[DFT-HSE06] CaPPt (space group No. 194), (11-20) facet, 6.0 Å film: calculated bandgap energy = 0.0 eV
[HISS] Mg4PtSi2 (space group No. 166), (11-20) facet, 8.8 Å film: calculated bandgap energy = 0.0 eV
[HISS] AuBa4Rh2Zn (space group No. 187), (11-20) facet, 11.3 Å film: calculated bandgap energy = 0.0 eV
[HSEsol] Ni2P3V4, slab model of the (010) surface, about 10 Å thick ({10-10} on the underlying hexagonal axes), with Nb for the outermost V: calculated bandgap energy = 0.0 eV
[DFT-PBEsol] CoRhTa4 (space group No. 124), (101) facet, 3.9 Å film: calculated bandgap energy = 0.0 eV
[PBEsol+SOC] NiSb2U (space group No. 129), (101) facet, 7.7 Å film: calculated bandgap energy = 0.0 eV
[HISS] C5MoTa2Zr2 (space group No. 44), (010) facet, 6.8 Å film: calculated bandgap energy = 0.0 eV
[r²SCAN+D4] Ca2Cl2S (space group No. 166): calculated bandgap energy = 4.2 eV
[M06-SX] AsCs2Na8P3Rb2 (space group No. 42): calculated bandgap energy = 0.6 eV
[DFT-HSE06] InSeTl, slab model of the (100) surface, about 11 Å thick (on the ordered crystal's own axes), with Cs for the outermost Tl: calculated bandgap energy = 0.6 eV
[DFT-HSE06] Au3TiZn2 (space group No. 123), (110) facet, 6.5 Å film: calculated bandgap energy = 0.0 eV
[DFT (LDA)] Al8Au (space group No. 139), (001) facet, 4.0 Å film: calculated bandgap energy = 0.0 eV
[DFT-PBEsol] BaGeLi2O4 (space group No. 121), (100) facet, 8.1 Å film: calculated bandgap energy = 3.0 eV
[DFT-r2SCAN] trigonal barium disilicide (space group No. 164), (10-11) facet, 11.6 Å film: calculated bandgap energy = 0.0 eV; vs experimental value: bulk BaSi2 (Pnma): band gap = 1.3 eV
[TM] Hf2Se4Zr (space group No. 1): calculated bandgap energy = 0.0 eV
[PBEsol+DMFT] Mn2Zn5 (space group No. 15), (100) facet, 11.7 Å film (remark: not the ground state): calculated bandgap energy = 0.0 eV
[SG4] Au2Bi2InSb, slab model of the (11-20) surface, about 9 Å thick (on the ordered crystal's own axes), with Sn for the outermost In: calculated bandgap energy = 0.0 eV
[DFT-r2SCAN] Sn2Ta5W (space group No. 115): calculated bandgap energy = 0.0 eV
[DFT-r2SCAN] AgIn5Ni2Pd2 (space group No. 156), (11-20) facet, 6.6 Å film: calculated bandgap energy = 0.0 eV
[HSE12] CoFe2Mn3 (space group No. 35): calculated bandgap energy = 0.0 eV
[HISS] AuBi2Mg6 (space group No. 189), (10-10) facet, 19.8 Å film: calculated bandgap energy = 0.0 eV
[HISS] Mn2NiAl3 (space group P4/mmm), (110) surface, 7.8 Å film: calculated bandgap energy = 0.0 eV
[HISS] AgMoRu5W (space group No. 38): calculated bandgap energy = 0.0 eV
[DFT-HSE06] AsBGa2N2 (space group No. 44): calculated bandgap energy = 1.6 eV